r2SCAN gives Ni₃Pt₁₃Cu₂ (space group Cmmm) an E_f of -0.11 eV per atom.
r2SCAN+rVV10 predicts that K6Ba2SrTe6 (space group R-3) has a net magnetization of 0.00 μ_B/atom.
r2SCAN+rVV10 predicts that Ag2MgSnSe4 (space group I-4) has a shear modulus G of 12 GPa and a Young's modulus E of 32 GPa.
r2SCAN predicts that Ni₃PtGa₃Al(11-23) (space group R3) (NM calculation) has a surface energy γ of 1.61 J/m2.
r2SCAN gives Zr₂Co₃Al(10-12) (space group P6₃/mmc) an electron work function of 3.52 eV.
r2SCAN gives Ca₃SnO(10-10) (space group P6₃/mmc) a surface energy γ of 0.96 J/m2.
HSE06 gives Cs6Rb8Si4Te3F24 (space group R-3m) a computed smallest direct band-gap energy Eg,dir of 3.17 eV and a computed fundamental gap including spin–orbit effects of 2.79 eV.
r2SCAN gives Rh₇Sn(211) (space group Fm-3m) a surface energy γ of 2.20 J/m2.